Computed values

r2SCAN predicts that Sr2CaONF [Imm2, No. 44] has a mean atomic volume of 16.9 Å³/atom. r2SCAN gives ordered Mg0.75Zn0.25O [Cm, No. 8] a mean atomic volume of 11.8 Å³/atom. r2SCAN gives CaCu2TiO4 [P2/c] a mean atomic volume of 13.0 Å³/atom. r2SCAN gives IrIn3 [Cmcm] a mean atomic volume of 20.9 Å³/atom.